When monoclinic BiNbTe₄ (P2₁/m, no. 11) (at p = 2 GPa) is calculated with PBE+D3(BJ), the near-Fermi-level density of states (DOS, window half-width ≈ 0.4 eV) is 0.575 states/eV per atom.

When Ni2AuAg (C2/m) (spins alternating (010) planes) is calculated with r2SCAN+rVV10, the near-Fermi-level density of states (DOS, window half-width ≈ 0.4 eV) is 0.917 states/eV per atom and the highest spin moment of any atom is 0.569 Bohr magnetons.

When orthorhombic HfV$_3$Si$_8$ (Amm2) (+1.5% strain along [001], no Poisson relaxation) is calculated with rSCAN, the near-Fermi-level density of states (DOS, window half-width ≈ 0.4 eV) is 0.472 states/eV per atom.

We ran BLYP on orthorhombic TiNiSi (uniaxial strain ε = +1.5% along [010]) and found that its near-Fermi-level density of states (DOS, window half-width ≈ 0.4 eV) is 0.578 states/eV per atom.

We ran DFT-PBEsol on trigonal ordered Hf$_{0.5}$Ti$_{1.5}$NbN$_3$ (P3m1) (P = 4 GPa) and found that its near-Fermi-level density of states (DOS, window half-width ≈ 0.4 eV) is 0.411 states/eV per atom.

When orthorhombic VTi$_3$Si$_8$ (Pmm2) is calculated with DFT (r2SCAN), the near-Fermi-level density of states (DOS, window half-width ≈ 0.4 eV) is 0.327 states/eV per atom.

We ran PBE+D3(BJ) on orthorhombic NbW$_3$S$_8$ (Pmm2) (+3.6% biaxial strain parallel to (010), zero out-of-plane strain) and found that its near-Fermi-level density of states (DOS, window half-width ≈ 0.4 eV) is 0.219 states/eV per atom, its strain energy per atom is 38.03 meV/atom and its half-trace of the in-plane stress tensor (compression negative) is 8.935 GPa.

When monoclinic ordered Sn$_{0.5}$Ge$_{0.5}$ (Pm) (strained +1.12% in shear between [010] and [001]) is calculated with vdW-DF-cx, the near-Fermi-level density of states (DOS, window half-width ≈ 0.4 eV) is 0.086 states/eV per atom, the strain energy per atom is 0.307 meV/atom and the shearing stress is 0.288 GPa.

We ran DFT-PBE on tetragonal Ta$_3$VS$_{10}$ (P4mm) and found that its near-Fermi-level density of states (DOS, window half-width ≈ 0.4 eV) is 0.467 states/eV per atom, its electron spin polarization in an energy window around E$_F$ is 22.16 % and its highest spin moment of any atom is 0.878 Bohr magnetons.

When cubic Mn$_3$GaN (Pm$\bar{3}$m) (ferromagnetic configuration) is calculated with DFT (LDA), the near-Fermi-level density of states (DOS, window half-width ≈ 0.4 eV) is 0.842 states/eV per atom, the electron spin polarization in an energy window around E$_F$ is -11.03 % and the highest spin moment of any atom is 0.795 Bohr magnetons. Measurements on Mn3GaN (cubic, Pm-3m) find an ordered moment of 2.34 μB (for Mn, 4.2 K).

When orthorhombic CoWP (Pnma) (uniaxial strain ε = +0.5% along [010]) is calculated with AM05, the near-Fermi-level density of states (DOS, window half-width ≈ 0.4 eV) is 0.604 states/eV per atom.

When orthorhombic FeSe (Cmme) (under biaxial strain of +1.5% in the (001) plane) is calculated with DFT (r2SCAN), the near-Fermi-level density of states (DOS, window half-width ≈ 0.4 eV) is 0.305 states/eV per atom and the highest spin moment of any atom is 2.751 Bohr magnetons.

When monoclinic V$_3$S$_4$ (C2/m) (ferromagnetic (010) planes stacked antiferromagnetically) is calculated with DFT-PBEsol, the near-Fermi-level density of states (DOS, window half-width ≈ 0.4 eV) is 0.577 states/eV per atom and the highest spin moment of any atom is 1.578 Bohr magnetons.

When orthorhombic ordered TaW$_{1.5}$Mo$_{0.5}$N$_3$ (Amm2) (+4.5% strain along [010], no Poisson relaxation) is calculated with DFT-PBEsol, the near-Fermi-level density of states (DOS, window half-width ≈ 0.4 eV) is 0.491 states/eV per atom.

When spinel CoNi2S4 (Fd-3m) (at 12 GPa) is calculated with DFT (r2SCAN), the near-Fermi-level density of states (DOS, window half-width ≈ 0.4 eV) is 0.404 states/eV per atom.

We ran r2SCAN+rVV10 on trigonal Sn$_4$Si$_4$C$_5$Ge$_3$ (P3m1) (under biaxial strain of -2.4% in the (0001) plane) and found that its near-Fermi-level density of states (DOS, window half-width ≈ 0.4 eV) is 0.146 states/eV per atom.

We ran DFT-PBE on rhombohedral Ti$_8$C$_5$ (R$\bar{3}$m) (+1.5% biaxial strain parallel to (0001), zero out-of-plane strain) and found that its near-Fermi-level density of states (DOS, window half-width ≈ 0.4 eV) is 0.502 states/eV per atom.

We ran DFT (r2SCAN) on trigonal ordered Sn$_{0.75}$Si$_{1.25}$GeC (P3m1) (P = 2.5 GPa) and found that its near-Fermi-level density of states (DOS, window half-width ≈ 0.4 eV) is 0.131 states/eV per atom.

When orthorhombic Hg$_3$Cd$_3$STe$_5$ (Pmmm) (P = 6 GPa) is calculated with DFT-PBE, the near-Fermi-level density of states (DOS, window half-width ≈ 0.4 eV) is 0.343 states/eV per atom.

When thiospinel Co$_3$S$_4$ is calculated with RPBE, the near-Fermi-level density of states (DOS, window half-width ≈ 0.4 eV) is 0.682 states/eV per atom.

We ran DFT (LDA) on Ta3MoS7Se (P3m1) (remark: doubtful) and found that its near-Fermi-level density of states (DOS, window half-width ≈ 0.4 eV) is 0.463 states/eV per atom.

We ran DFT-PBEsol on orthorhombic CaMgCrO$_4$ (Fmm2) (remark: not the ground state; doubtful) and found that its near-Fermi-level density of states (DOS, window half-width ≈ 0.4 eV) is 0.463 states/eV per atom.

When hexagonal TaWB$_4$ (P$\bar{6}$m2) (at the lattice parameters of ZrWB$_4$) is calculated with DFT-PBE, the near-Fermi-level density of states (DOS, window half-width ≈ 0.4 eV) is 0.263 states/eV per atom.

We ran PBE+SOC on tetragonal Zr$_{10}$CrSb$_5$ (I422) (uniaxial strain ε = +2% along [110]) and found that its near-Fermi-level density of states (DOS, window half-width ≈ 0.4 eV) is 0.841 states/eV per atom.